{"compound": "Co(CO)(NO) adsorbate on the Co/Si-terminated CoSi₂(110) facet", "method": "rev-vdW-DF2", "internal Co-N bond length of the adsorbate [Å]": 2.10, "internal N-O bond length of the adsorbate [Å]": 1.45}